Calculations on the gas-phase dissociation CoOF → CoF + O with CCSD(T)//ωB97X-D3(BJ) (remark: not checked against measurements; some of this molecule's thresholds have a large triples correction; a ground state's spin is unsure) yield a bond dissociation energy at 0 K of 4.74 eV. With r2SCAN-D4//ωB97X-D3(BJ), we obtain for the splitting of a free NClBr molecule into neutral NCl and Br fragments (remark: not checked against measurements) a bond dissociation energy at 0 K of 1.52 eV. With CCSD(T)//ωB97X-D3(BJ), we obtain for Ir–NH3 bond cleavage in gas-phase Ir(NH3) (remark: not checked against measurements) a bond dissociation energy at 0 K of 1.05 eV. With B2GP-PLYP-D3(BJ)//ωB97X-D3(BJ), we obtain for the gas-phase diatomic CoI dissociating to Co + I (remark: not checked against measurements; includes a large, rough spin-orbit shift) a bond dissociation energy at 0 K of 2.84 eV. Calculations on the splitting of a free TiOCl2 molecule into neutral TiOCl and Cl fragments with ωB97M-V//ωB97X-D3(BJ) (remark: not checked against measurements; unsure, as CCSD(T) disagrees) yield a bond dissociation energy at 0 K of 4.41 eV. Calculations on the gas-phase dissociation SiF3(acac) → SiF2(acac) + F (acac: acetylacetonato) with r2SCAN-D4//ωB97X-D3(BJ) (remark: not checked against measurements) yield a bond dissociation energy at 0 K of 4.99 eV. Calculations on the gas-phase dissociation TaO(OMe)2 → Ta(OMe)2 + O with PBE0-D3(BJ)//ωB97X-D3(BJ) (remark: not checked against measurements; a ground state's spin is unsure) yield a bond dissociation energy at 0 K of 7.74 eV. With PBE0-D3(BJ)//ωB97X-D3(BJ), we obtain for the gas-phase dissociation HfCl3(NEt2) → HfCl2(NEt2) + Cl (remark: not checked against measurements) a bond dissociation energy at 0 K of 5.27 eV. With B2GP-PLYP-D3(BJ)//ωB97X-D3(BJ), we obtain for vapor-phase NbCl4(NCO) splitting into neutral NbCl4 and NCO fragments (remark: not checked against measurements) a bond dissociation energy at 0 K of 3.44 eV. Calculations on the splitting of a free C2HF5 molecule into neutral CHF2CF2 and F fragments (parent molecule: pentafluoroethane) with CCSD(T)//ωB97X-D3(BJ) (remark: not checked against measurements) yield a bond dissociation energy at 0 K of 5.40 eV. With PBE0-D3(BJ)//ωB97X-D3(BJ), we obtain for the splitting of a free AlHI2 molecule into neutral AlI2 and H fragments (remark: not checked against measurements) a bond dissociation energy at 0 K of 3.18 eV. With r2SCAN-D4//ωB97X-D3(BJ), we obtain for the gas-phase dissociation TaCl3(OiPr) → TaCl3 + OiPr (remark: not checked against measurements; a ground state's spin is unsure) a bond dissociation energy at 0 K of 4.57 eV. Calculations on the gas-phase dissociation GeCl2(SMe2) → GeCl(SMe2) + Cl with ωB97M-V//ωB97X-D3(BJ) (remark: not checked against measurements) yield a bond dissociation energy at 0 K of 4.05 eV. With B2GP-PLYP-D3(BJ)//ωB97X-D3(BJ), we obtain for the gas-phase dissociation MgCl(OSiMe3) → Mg(OSiMe3) + Cl (remark: not checked against measurements) a bond dissociation energy at 0 K of 4.70 eV. With r2SCAN-D4//ωB97X-D3(BJ), we obtain for the gas-phase dissociation InMe2(nBu) → InMe2 + nBu (remark: not checked against measurements) a bond dissociation energy at 0 K of 2.25 eV. Calculations on the splitting of a free NHBr molecule into neutral NBr and H fragments with CCSD(T)//ωB97X-D3(BJ) (remark: not checked against measurements) yield a bond dissociation energy at 0 K of 3.40 eV. With PBE0-D3(BJ)//ωB97X-D3(BJ), we obtain for the splitting of a free SOCl2 molecule into neutral SOCl and Cl fragments (remark: not checked against measurements) a bond dissociation energy at 0 K of 2.19 eV. Calculations on vapor-phase SiH2(NCO) splitting into neutral SiH2 and NCO fragments with CCSD(T)//ωB97X-D3(BJ) (remark: not checked against measurements) yield a bond dissociation energy at 0 K of 3.96 eV. Calculations on the splitting of a free BiOCl molecule into neutral BiCl and O fragments with B2GP-PLYP-D3(BJ)//ωB97X-D3(BJ) (remark: not checked against measurements) yield a bond dissociation energy at 0 K of 3.54 eV. With r2SCAN-D4//ωB97X-D3(BJ), we obtain for vapor-phase SiF4(NH3) splitting into neutral SiF4 and NH3 fragments (remark: not checked against measurements) a bond dissociation energy at 0 K of 0.35 eV. Calculations on vapor-phase Co(SiH3)(CO)2 splitting into neutral Co(SiH3)(CO) and CO fragments with CCSD(T)//ωB97X-D3(BJ) (remark: not checked against measurements; a ground state's spin is unsure) yield a bond dissociation energy at 0 K of 0.98 eV. Calculations on the gas-phase dissociation ZrCl4 → ZrCl3 + Cl with ωB97M-V//ωB97X-D3(BJ) (remark: not checked against measurements) yield a bond dissociation energy at 0 K of 4.85 eV. With ωB97M-V//ωB97X-D3(BJ), we obtain for the gas-phase dissociation TaF5(PMe3) → TaF5 + PMe3 (remark: not checked against measurements) a bond dissociation energy at 0 K of 1.26 eV. Calculations on the gas-phase dissociation BiH3 → BiH2 + H with CCSD(T)//ωB97X-D3(BJ) (remark: not checked against measurements) yield a bond dissociation energy at 0 K of 2.45 eV.